Simulation summary

formula & system & theory & remark & result \\
\hline
the reaction SiFI3* → SiFI2* + I* on Co/Si-terminated CoSi(100) & - & harmonic transition-state theory on rev-vdW-DF2 & this method missed its lab check on barriers; the barrier may be too low, as DFT didn't follow the whole path & log10 k$_f$(200 °C) in s⁻¹ 10.9; log10 k$_f$(300 °C) in s⁻¹ 11.1; log10 k$_f$(400 °C) in s⁻¹ 11.3; log10 of the reverse rate constant in s⁻¹ at 300 °C, per site at unit coverages 6.1; log10 of the reaction probability per incident gas molecule at 300 °C 0.0 \\
bare C54-TiSi2(001) & reaction MoO2Cl2 → MoO2Cl* + Cl* at a full inhibitor layer of ethanol (bound by EtOH → C2H5O* + H*; 5.1 per nm²), less one molecule per cell,, 1.57 nm² cell & rev-vdW-DF2//r²SCAN+rVV10 & not checked against measurements; an unconfirmed saddle; other bonds change too; the inhibitors move aside, over an unknown barrier; the slab has a lower form & apparent barrier (transition state vs. separated reactants) -0.96 eV; ΔE‡ (from the adsorbed state) 0.62 eV \\